First-principles data

We ran DFT (r2SCAN) on Ag1 Ca1 Mg1 (#63) and found that its mean Bader basin volume V_Bader of Ca is 16.4 Å³, its mean Bader basin volume V_Bader of Mg is 13.6 Å³ and its mean Bader basin volume V_Bader of Ag is 44.8 Å³.